Simulation summary

Task: estimate the r2SCAN result for orthorhombic Bi1 O2 (Pnna, No. 52).
Answer: electron band mass 1.10 mₑ

Q: What does r2SCAN+rVV10 give for monoclinic Al1 Cs1 P2 S4 Se3 (C2, No. 5)?
A: The electron band mass is 1.20 mₑ.

Task: estimate the r2SCAN result for cubic Al2 Cd3 O12 Si3 (Ia3̄d, No. 230).
Answer: electron band mass 0.38 mₑ

Task: estimate the r2SCAN result for monoclinic Na2 P2 S6 (P2₁/m, No. 11).
Answer: electron band mass 2.60 mₑ

Task: estimate the r2SCAN result for BaGa2TeO6 (C2/c).
Answer: electron band mass 2.60 mₑ

Task: estimate the r2SCAN+U result for monoclinic Fe1 Li2 O4 Si1 (P2₁/c, No. 14).
Answer: electron band mass 0.78 mₑ

Task: estimate the r2SCAN result for rhombohedral Ba1 H6 Si1 (R3̄m, No. 166).
Answer: electron band mass 0.36 mₑ

Task: estimate the r2SCAN result for In5S5Cl (P21/m).
Answer: electron band mass 0.56 mₑ

Q: What does r2SCAN give for monoclinic Er1 Mo2 O9 Sb1 (C2/c, No. 15)?
A: The electron band mass is 2.70 mₑ.

Q: What does r2SCAN give for monoclinic Cs1 K1 O4 Sb2 (C2, No. 5)?
A: The electron band mass is 0.96 mₑ.

Task: estimate the r2SCAN+U result for Li2MgVO4 (P2/m).
Answer: electron band mass 5.40 mₑ

Q: What does r2SCAN give for orthorhombic Cu1 Pb1 Se3 Tm1 (Pnma, No. 62)?
A: The electron band mass is 0.57 mₑ.

Q: What does r2SCAN+rVV10 give for monoclinic Al2 Cl8 Sn1 (C2/c, No. 15)?
A: The electron band mass is 2.60 mₑ.

Q: What does r2SCAN+rVV10 give for Mg2GeSe4 (I-42m)?
A: The electron band mass is 0.54 mₑ.

Task: estimate the r2SCAN+rVV10 result for trigonal F6 In1 Sb1 Zn1 (P3, No. 143).
Answer: electron band mass 0.78 mₑ

Q: What does r2SCAN give for SrY2S4 (I-42d)?
A: The electron band mass is 1.20 mₑ.

Q: What does r2SCAN give for orthorhombic Au1 I5 K2 O15 (Cmc2₁, No. 36)?
A: The electron band mass is 5.60 mₑ.

Q: What does r2SCAN give for Li3CuNp2S6 (C2/m)?
A: The electron band mass is 12.00 mₑ.

Task: estimate the r2SCAN+rVV10 result for rhombohedral At2 Sn1 Y2 (R3̄m, No. 166).
Answer: electron band mass 0.37 mₑ

Task: estimate the r2SCAN result for orthorhombic In1 Mg1 S4 Ti1 (Imma, No. 74).
Answer: electron band mass 0.92 mₑ

Task: estimate the r2SCAN result for tetragonal F6 Fr3 Lu1 (I4/m, No. 87).
Answer: electron band mass 0.41 mₑ

Task: estimate the r2SCAN result for CuGa2AsSe2 (Cmc21).
Answer: electron band mass 0.08 mₑ

Task: estimate the r2SCAN result for monoclinic Cm₂Ta₂O₇Cl₂ (C2/m, No. 12).
Answer: electron band mass 3.00 mₑ

Q: What does r2SCAN+U give for RbMn3FeO8 (Cm)?
A: The electron band mass is 6.00 mₑ.